First-principles data

[LAK on r²SCAN geometries] indium gallium oxide (amorphous, 1 In per 5 Ga), O atom (bonded to 4 Ga; 3.61 Å from the defect) at an O vacancy holding two H (charge 0; as two H on metals; the missing O was bonded to 3 Ga; nearest metals Ga at 1.9 Å, Ga at 1.9 Å, Ga at 2.1 Å, Ga at 3.1 Å and Ga at 3.6 Å) (remark: such values missed their lab check; a learned potential made the glass): ¹⁷O quadrupolar coupling constant C_Q = -3.03 MHz
[r²SCAN with HSE06 band edges] ordered Ga0.75Al0.25P (space group #215), Ta in an interstitial position, an ordered alloy (remark: a lower state may be missing; such peaks were too low in GaN): emission maximum assuming radiative electron capture by a center of charge +2 = 1.15 eV
[HSE06] interstitial hydrogen near the interface of amorphous SiO2 on (-201) β-Ga2O3, 1.6 Å into the amorphous SiO2 from interface 2, bonded to 1 O at charge +1, bonded to 1 Ga at charge -1 (remark: one site in one model; a metastable level; the H stays a proton, with its electrons on the stack's own atoms; this method missed its lab check; includes rebonding): vertical level above valence band of β-Ga2O3 (charge 0 to -1) = 4.81 eV, reorganisation energy released in charge state -1 after vertical charge transition from 0 = 2.86 eV, vertical level above valence band of β-Ga2O3 (charge -1 to 0) = 0.74 eV, reorganisation energy released in charge state 0 after vertical charge transition from -1 = 1.22 eV, mass-weighted displacement ΔQ between charge states 0 and -1 = 10.7 amu^½ Å
[r2SCAN] gallium zinc oxide (amorphous, 1 Ga per 1 Zn), O atom (bonded to 2 Ga and 1 Zn at 1.84 to 1.97 Å) (the higher in coupling of 2 such), defect-free, quenched sample 3 (remark: such values missed their lab check; a learned potential made the glass): ¹⁷O quadrupolar coupling constant C_Q = 5.99 MHz, η_Q = 0.24